DFT results

According to r2SCAN+D3(BJ)-ATM, the (010) surface of FrSeO2F (P21/m) (9.9 Å film) has an electron affinity of 2.96 eV. At the r2SCAN meta-GGA level, the (110) facet of gold oxide (AuO) (P2_1/c) (7.8 Å thin film) shows a mean distance to the nearest neighbour of 2.010 Å, a distance between the film's outermost nuclei of 6.128 Å and a shortest distance between two atoms of 1.955 Å. According to MS-PBEl, intermetallic Pd4Cd5 (I4/mmm) (remark: doubtful: it includes the strain energy of another functional's geometry) has a formation energy of -0.29 eV per atom. According to r2SCAN meta-GGA, Bi2La2O2TiZn (P-4m2) has a lattice constant a of 4.219 Å, a lattice constant c of 10.06 Å, a density of 7.800 g/cm³, a mean distance to the nearest neighbour of 2.611 Å and a mean distance from Bi to its 4 nearest neighbours of 2.818 Å.